DFT results

Within PBEsol, Sn substituting for As in In4AlGaP4As2 (space group P2) (1 in 4) is found to have a ΔE_sub of 1.28 eV. Within AM05, In_{Cd} in MgCdZn₂O₄ (space group Pmm2) (-3% biaxial strain in the (100) plane ({100} in the parent tetragonal cell), 1/4 doping) is found to have a ΔE_sub of -0.37 eV. A vanadium-on-W substitution (site 1 of 2) in MoW₃S₈ (space group Imm2) (substitution level 1/6) was studied in PET-OMAD-S+D3(BJ) (machine-learned potential), where its ΔE_sub equals -0.41 eV. P_{S} in Ta₄SeS (space group P4mm) (substitution level 1/4) was studied in PBEsol, where its ΔE_sub equals 0.15 eV. Within PET-MAD-S 1.6 (machine-learned potential), B_{Al} in AlGa₃N₄ (space group P-43m) (substitution level 1/4) is found to have a ΔE_sub of 2.29 eV. Sb_{Pb} (next to 6 Mg and 6 Pb) in MgPb₂ (space group P-6m2) (substitution level 1/16) was studied in PET-OMAD-S (machine-learned potential), where its ΔE_sub equals -0.11 eV. Within rev-vdW-DF2, Mg substituting for Cd in CdCl2 (space group C2/m) (1 in 12) is found to have a ΔE_sub of -2.44 eV. Sb_{Te} (site 2 of 4) in GeBi₄Te₇ (space group P-3m1) (substitution level 1/21) was studied in rev-vdW-DF2 (remark: doubtful), where its ΔE_sub equals 1.12 eV.